Simulation summary

Task: estimate the DFT (r2SCAN) result for NaMnBi in P4/nmm.
Answer: total magnetic moment per atom 0.00 Bohr magnetons per atom

Q: What does DFT-PBEsol give for Hf2TiFe4Ge4 in Immm?
A: The total magnetic moment per atom is 0.39 Bohr magnetons per atom.

Task: estimate the v2-sregTM result for manganese tetraboride in Immm (-1.2% equibiaxial strain in (100)).
Answer: total magnetic moment per atom 0.12 Bohr magnetons per atom

Task: estimate the DFT (LDA) result for MnIr3O8 in R-3m (+2% uniaxial strain along [11-20], other dimensions held).
Answer: total magnetic moment per atom 0.21 Bohr magnetons per atom

Task: estimate the DFT (LDA) result for C14H8Fe2N6O4S4 in P-1.
Answer: total magnetic moment per atom 0.05 Bohr magnetons per atom

Task: estimate the AM05 result for AuNiO2 in C2/c.
Answer: total magnetic moment per atom 0.18 Bohr magnetons per atom

Task: estimate the hybrid DFT (HSE06) result for plutonium diselenide in P4/nmm (+1.5% biaxial strain parallel to (001), zero out-of-plane strain).
Answer: total magnetic moment per atom 1.65 Bohr magnetons per atom

Task: estimate the DFT (LDA) result for Fe2Co in Cmcm.
Answer: total magnetic moment per atom 2.13 Bohr magnetons per atom

Q: What does hybrid DFT (HSE06) give for MgV2O4 in Cmcm (spins alternating (010) planes)?
A: The total magnetic moment per atom is 0.00 Bohr magnetons per atom.

Q: What does DFT (LDA) give for CrAl4 in I4/m (ferromagnetic)?
A: The total magnetic moment per atom is 0.05 Bohr magnetons per atom.

Q: What does vdW-DF-C09 give for Mn5In in Cmmm?
A: The total magnetic moment per atom is 0.54 Bohr magnetons per atom.

Task: estimate the r²SCAN-L result for Na3Mn2BiO6 in C2/m (under an applied pressure of 10 GPa).
Answer: total magnetic moment per atom 0.00 Bohr magnetons per atom

Q: What does r²SCAN+rVV10 give for InCoI3 in C2/m?
A: The total magnetic moment per atom is 0.60 Bohr magnetons per atom.

Task: estimate the HLE17 result for Rb2PuCl6 in P-3m1.
Answer: total magnetic moment per atom 0.44 Bohr magnetons per atom

Task: estimate the r²SCAN+rVV10 result for Mo2VTe6 in C2/m.
Answer: total magnetic moment per atom 0.22 Bohr magnetons per atom

Q: What does DFT (r2SCAN) give for MnRhNiGa in Pmmm?
A: The total magnetic moment per atom is 1.19 Bohr magnetons per atom.

Task: estimate the TASK result for Mn2Ir4TlAl in P4/mmm (remark: not the ground state).
Answer: total magnetic moment per atom 0.92 Bohr magnetons per atom

Q: What does r²SCAN+SOC give for MnCu4Hg5 in P4/mmm?
A: The total magnetic moment per atom is 0.41 Bohr magnetons per atom.

Q: What does DFT (r2SCAN) give for LiNi2Ga3O8 in Cm?
A: The total magnetic moment per atom is 0.14 Bohr magnetons per atom.

Task: estimate the DFT (r2SCAN) result for MnFe3Sn4 in R3.
Answer: total magnetic moment per atom 1.12 Bohr magnetons per atom

Task: estimate the DFT (r2SCAN) result for CdCr2GeO6 in R3.
Answer: total magnetic moment per atom 0.60 Bohr magnetons per atom

Q: What does DFT-PBEsol give for Co2PdFe4 in I4mm (+1.6% equibiaxial strain in (110))?
A: The total magnetic moment per atom is 2.04 Bohr magnetons per atom.

Q: What does HISS give for LaMnSbO6 in P312 (+2% equibiaxial strain in (0001))?
A: The total magnetic moment per atom is 0.33 Bohr magnetons per atom.

Task: estimate the hybrid DFT (HSE06) result for V2MoSe6 in P-6m2 (uniaxial [11-20] strain of +2%).
Answer: total magnetic moment per atom 0.22 Bohr magnetons per atom

Q: What does r²SCAN+SOC give for L10 NiPt (-1.2% equibiaxial strain in (100))?
A: The total magnetic moment per atom is 0.58 Bohr magnetons per atom.
As measured, unstrained NiPt (disordered, Fm-3m) has a saturation moment per atom of 0.25 μB (disordered, vibrating sample magnetometer).

Q: What does N12 give for Ni6CuGe in P-6m2?
A: The total magnetic moment per atom is 0.14 Bohr magnetons per atom.

Q: What does TASK give for Fe2Ga3 in P-3m1?
A: The total magnetic moment per atom is 0.92 Bohr magnetons per atom.

Task: estimate the hybrid DFT (HSE06) result for Ca2V3O8 in C2/m (-0.75% equibiaxial strain in (001)).
Answer: total magnetic moment per atom 0.23 Bohr magnetons per atom

Task: estimate the DFT (r2SCAN) result for NbCu7 in Fm-3m (+1.6% biaxial strain in the (001) plane) (remark: doubtful).
Answer: total magnetic moment per atom 0.23 Bohr magnetons per atom

Task: estimate the DFT (r2SCAN) result for Pt2FeNi2Si2 in C2/m (uud spin arrangement).
Answer: total magnetic moment per atom 0.14 Bohr magnetons per atom

Task: estimate the PBEsol+SOC result for EuZnSbF in P4/nmm.
Answer: total magnetic moment per atom 1.72 Bohr magnetons per atom

Task: estimate the PBEsol+SOC result for TiCo in Pm-3m (-1% equibiaxial strain in (110)).
Answer: total magnetic moment per atom 0.33 Bohr magnetons per atom